InB4N3P2 (space group Cm) by PBEsol → average distance from the In site to its 2 nearest neighbors 2.692 Å